Calculations on Lu$_{3}$Zr$_{2}$N$_{4}$ (P-3m1) with r2SCAN yield a mean atomic volume of 14.3 Å³ per atom.
Calculations on Li2PbGeSe3S (Cm) with MS0 yield a mean atomic volume of 23.7 Å³ per atom.
With r2SCAN, we obtain for SrZrRh2 (P4/mmm) a density of 7.874 g cm⁻³, an average nearest-neighbor distance of 2.885 Å, a unit cell dimension a of 3.309 Å, a unit-cell edge length c of 7.410 Å and an avg. NN distance at the Rh site (5 neighbors) of 2.811 Å.
Calculations on Cu$_{2}$ZnPbS$_{4}$ (I-42m) with PBEsol yield a compression modulus of 73 GPa.
Calculations on SrCaSn2O6 (Amm2) with r2SCAN (remark: doubtful) yield a directional harmonic mean hole mass ⟨1/m$_{h}$*⟩⁻¹ of 3.290 m_0.
With rVV10, we obtain for HfSnS$_{2}$Te$_{2}$ (P3m1) a density of 6.128 g cm⁻³, an average nearest-neighbor distance of 2.797 Å, a unit cell dimension a of 3.715 Å, a unit-cell edge length c of 13.98 Å and an avg. NN distance at the Sn site (6 neighbors) of 3.040 Å.
Calculations on Y$_{2}$S$_{2}$Se (Immm) (+4.5% shear strain between [010] and [100]) with GW (G0W0@PBEsol) yield a calculated lowest direct band-gap energy E$_{dir}$ of 3.244 eV.
Calculations on ZrTiSnSe$_{6}$ (P3m1) (+1.5% uniaxial strain along [0001]) with HSE06+D3 yield a mean atomic volume of 25.3 Å³ per atom.
Calculations on NiCuIn4 (P4/mmm) with PET-OMat-S (machine-learned potential) yield a compression modulus of 61 GPa.
Calculations on HgAlSI (P3m1) with PBEsol yield a maximum zone-centre phonon frequency ω$_{max}$ of the modelled cell of 444.6 cm^-1.
Calculations on CsNa2Bi (Pmmn) (at 6 GPa) with HSE06 (remark: doubtful: the result may have an error that comes from the set-up or the analysis; without LO-TO splitting) yield a top zone-centre optical mode of 163 cm^-1.
Calculations on BaMgSe$_{2}$O$_{6}$ (R-3) with PBEsol yield a CBM effective mass of 1.89 m_0.